Simulation summary

Calculations on the aqueous complexation of [Cd(C₂H₈N₂)(H₂O)₄]²⁺ by C₂H₈N₂ yielding [Cd(C₂H₈N₂)₂(H₂O)₂]²⁺ + 2 H₂O (ligand, in any protonation state: ethylenediamine) with ωB97M-V/SMD//B3LYP-D4 with no outer waters (remark: this method missed its lab check; the method's mean absolute error on like measurements is 9.3 log units) yield a log10 of the binding constant at 25 °C of 9.7 and a standard Gibbs energy of reaction at 25 °C of -55.3 kJ/mol.
Calculations on the aqueous equilibrium [In(H2O)6]³⁺ + C3H6NO2⁻ ⇌ [In(C3H7NO2)(OH)(H2O)4]²⁺ + H2O (ligand, in any protonation state: L-alaninate) with ωB97M-V/C-PCM//B3LYP-D4 with no outer waters (remark: the same calculation in ωB97M-V/SMD missed its lab check) yield a log10 of the binding constant at 25 °C of 30.7.
Calculations on the formation of [Mn(NO₃)₂(H₂O)₄] from [Mn(NO₃)(H₂O)₅]⁺ and NO₃⁻ in aqueous solution with loss of H₂O (ligand, in any protonation state: nitrate) with PBE0-D3(BJ)/SMD//B3LYP-D4 with no outer waters (remark: the same calculation in ωB97M-V/SMD missed its lab check; the method's mean absolute error on like measurements is 10.0 log units) yield a log10 of the binding constant at 25 °C of 0.2.
Calculations on the aqueous equilibrium [Ti(H2O)6]³⁺ + C6H4O2²⁻ ⇌ [Ti(C6H4O2)(H2O)4]⁺ + 2 H2O (ligand, in any protonation state: catecholate) with ωB97M-V/SMD//B3LYP-D4 with no outer waters (remark: this method missed its lab check; the method's mean absolute error on like measurements is 9.3 log units) yield a log10 of the binding constant at 25 °C of 41.7 and a standard Gibbs energy of reaction at 25 °C of -237.9 kJ/mol.
With PBE0-D3(BJ)/SMD//B3LYP-D4 with 12 explicit outer waters, we obtain for the aqueous equilibrium [V(H2O)6]³⁺ + NO3⁻ ⇌ [V(NO3)(H2O)5]²⁺ + H2O (ligand, in any protonation state: nitrate) (remark: the same calculation in ωB97M-V/SMD missed its lab check; the method's mean absolute error on like measurements is 3.3 log units) a log10 of the binding constant at 25 °C of -5.7.
With r²SCAN-D4/SMD//B3LYP-D4 with 12 explicit outer waters, we obtain for the aqueous complexation of [Sn(NH₃)(H₂O)₄]²⁺ by NH₃ yielding [Sn(NH₃)₂(H₂O)₂]²⁺ + 2 H₂O (remark: the same calculation in ωB97M-V/SMD missed its lab check; the method's mean absolute error on like measurements is 2.9 log units) a log10 of the binding constant at 25 °C of 3.3.
Calculations on the aqueous equilibrium [Sn(H2O)5]²⁺ + C2H8N2 ⇌ [Sn(C2H9N2)(OH)(H2O)3]²⁺ + H2O (ligand, in any protonation state: ethylenediamine) with LC-ωPBE-D3(BJ)/SMD//B3LYP-D4 with no outer waters (remark: the same calculation in ωB97M-V/SMD missed its lab check; the method's mean absolute error on like measurements is 10.4 log units) yield a log10 of the binding constant at 25 °C of 13.5.
With LC-ωPBE-D3(BJ)/SMD//B3LYP-D4 with no outer waters, we obtain for the formation of [V(C₆H₄O₂)(H₂O)₄]⁺ from [V(H₂O)₆]³⁺ and C₆H₄O₂²⁻ in aqueous solution with release of 2 H₂O (ligand, in any protonation state: catecholate) (remark: the same calculation in ωB97M-V/SMD missed its lab check; the method's mean absolute error on like measurements is 10.4 log units) a log10 of the binding constant at 25 °C of 45.8.
With LC-ωPBE-D3(BJ)/SMD//B3LYP-D4 with no outer waters, we obtain for the formation of [Cd(C₃H₂O₄)₂(H₂O)₃]²⁻ from [Cd(C₃H₂O₄)(H₂O)₆] and C₃H₂O₄²⁻ with release of 3 H₂O in aqueous solution (ligand, in any protonation state: malonate) (remark: the same calculation in ωB97M-V/SMD missed its lab check; the method's mean absolute error on like measurements is 10.4 log units) a log10 of the binding constant at 25 °C of 11.6.
With r²SCAN-D4/SMD//B3LYP-D4 with no outer waters, we obtain for the formation of [Ga(C₅H₇NO₄)(H₂O)₃]⁺ from [Ga(H₂O)₆]³⁺ and C₅H₇NO₄²⁻ in aqueous solution with release of 3 H₂O (ligand, in any protonation state: L-glutamate) (remark: the same calculation in ωB97M-V/SMD missed its lab check; the method's mean absolute error on like measurements is 10.1 log units) a log10 of the binding constant at 25 °C of 31.4.
With PBE0-D3(BJ)/SMD//B3LYP-D4 with no outer waters, we obtain for C₂H₄NO₂⁻ binding to [Sn(C₂H₄NO₂)(H₂O)₂]⁺ in water to give [Sn(C₂H₄NO₂)₂] with release of 2 H₂O (ligand, in any protonation state: glycinate) (remark: the same calculation in ωB97M-V/SMD missed its lab check; the method's mean absolute error on like measurements is 10.0 log units) a log10 of the binding constant at 25 °C of 14.1.
Calculations on the aqueous equilibrium [Pt(C3H4N2)(H2O)3]²⁺ + C3H4N2 ⇌ [Pt(C3H4N2)2(H2O)2]²⁺ + H2O (ligand, in any protonation state: pyrazole) with r²SCAN-D4/SMD//B3LYP-D4 with 12 explicit outer waters (remark: the same calculation in ωB97M-V/SMD missed its lab check; the method's mean absolute error on like measurements is 2.9 log units) yield a log10 of the binding constant at 25 °C of 12.4.
With ωB97M-V/SMD//B3LYP-D4 with no outer waters, we obtain for the anation of [Ce(H₂O)₈]³⁺ by C₆H₈N₃O₂⁻ in aqueous medium to yield [Ce(C₆H₈N₃O₂)(H₂O)₇]²⁺ and H₂O (ligand, in any protonation state: L-histidinate) (remark: this method missed its lab check; the method's mean absolute error on like measurements is 9.3 log units) a log10 of the binding constant at 25 °C of 9.8 and a standard Gibbs energy of reaction at 25 °C of -56.1 kJ/mol.
Calculations on the formation of [Pt(C₂O₄)₂]²⁻ from [Pt(C₂O₄)(H₂O)₂] and C₂O₄²⁻ with release of 2 H₂O in aqueous solution (ligand, in any protonation state: oxalate) with ωB97M-V/SMD//B3LYP-D4 with 12 explicit outer waters (remark: this method missed its lab check; the method's mean absolute error on like measurements is 2.5 log units) yield a log10 of the binding constant at 25 °C of 4.9 and a standard Gibbs energy of reaction at 25 °C of -28.0 kJ/mol.
With PBE0-D3(BJ)/SMD//B3LYP-D4 with 12 explicit outer waters, we obtain for the aqueous reaction [Ca(H₂O)₈]2+ + C₁₀H₁₂N₂O₈4- ⇄ [Ca(C₁₀H₁₂N₂O₈)(H₂O)₂]2- + 6 H₂O (ligand, in any protonation state: ethylenediaminetetraacetate) (remark: the same calculation in ωB97M-V/SMD missed its lab check; the method's mean absolute error on like measurements is 3.3 log units) a log10 of the binding constant at 25 °C of 28.1.
Calculations on the reaction [Cu(H₂O)₄]⁺ + C₇H₃NO₄²⁻ ⇌ [Cu(C₇H₃NO₄)(H₂O)₂]⁻ + 2 H₂O in aqueous solution (ligand, in any protonation state: dipicolinate) with ωB97M-V/SMD//B3LYP-D4 with 12 explicit outer waters (remark: this method missed its lab check; the method's mean absolute error on like measurements is 2.5 log units; a structure keeps a stray imaginary mode) yield a log10 of the binding constant at 25 °C of 7.8 and a standard Gibbs energy of reaction at 25 °C of -44.6 kJ/mol.
Calculations on [Zn(NO₃)₂(H₂O)₄](aq) + NO₃⁻(aq) ⇌ [Zn(NO₃)₃(H₂O)₃]⁻(aq) + H₂O (ligand, in any protonation state: nitrate) with PBE0-D3(BJ)/SMD//B3LYP-D4 with no outer waters (remark: the same calculation in ωB97M-V/SMD missed its lab check; the method's mean absolute error on like measurements is 10.0 log units) yield a log10 of the binding constant at 25 °C of -0.5.
With PBE0-D3(BJ)/SMD//B3LYP-D4 with 12 explicit outer waters, we obtain for the anation of [Ce(H₂O)₈]³⁺ by C₆H₄NO₂⁻ in aqueous medium to yield [Ce(C₆H₄NO₂)(H₂O)₇]²⁺ and H₂O (ligand, in any protonation state: picolinate) (remark: the same calculation in ωB97M-V/SMD missed its lab check; the method's mean absolute error on like measurements is 3.3 log units) a log10 of the binding constant at 25 °C of 5.1.
Calculations on the formation of [Fe(H₃SiO₄)₂(H₂O)₄] from [Fe(H₃SiO₄)(H₂O)₅]⁺ and H₃SiO₄⁻ in aqueous solution with loss of H₂O (ligand, in any protonation state: silicate) with r²SCAN-D4/SMD//B3LYP-D4 with 12 explicit outer waters (remark: the same calculation in ωB97M-V/SMD missed its lab check; the method's mean absolute error on like measurements is 2.9 log units) yield a log10 of the binding constant at 25 °C of 3.9.